DFT results

* VO (P4/nmm): DFT-LDA density of states within about 0.2 eV of the Fermi level 0.676 states/eV per atom, mean Fermi velocity 3.821 10⁵ m/s